First-principles data

At the PBEsol level, HfO2 (Pca2₁) doped with Si at 6.25% of the cation sublattice (in-plane lattice fixed to the polar phase's (111) plane at 0% biaxial strain, most stable orientation of this phase, one Hf30Si2O64 special quasirandom structure) (remark: not checked against measurements) shows a shortest pseudocubic lattice parameter of 4.978 Å, an intermediate pseudocubic lattice parameter of 5.006 Å and a longest pseudocubic lattice parameter of 5.278 Å.